Calculated properties

| Compound | Space group | Method | Shear modulus (Hill average) [GPa] | Young's modulus (Hill average) [GPa] | Poisson's ratio (Hill average) | Longitudinal speed of sound in a polycrystal [km/s] | Transverse speed of sound in a polycrystal [km/s] | Elastic Debye temperature [K] |
|---|---|---|---|---|---|---|---|---|
| V<sub>4</sub>CuGa intermetallic | Cmmm, #65 | MACE-MPA-0 (machine-learned potential) | 56.20 | 148.0 | 0.317 | 5.530 | 2.866 | 399.8 |